| Formula | Space group | Functional | Result |
|---|---|---|---|
| orthorhombic Sr2Mg2In3 | Cmcm | r2SCAN | Bader volume averaged over Sr sites 22.4 Å3; Bader volume averaged over Mg sites 10.9 Å3; Bader volume averaged over In sites 48.0 Å3 |
| hexagonal YCo3B2 | P6/mmm | r2SCAN | Bader volume averaged over Y sites 13.0 Å3; Bader volume averaged over Co sites 11.4 Å3; Bader volume averaged over B sites 8.6 Å3 |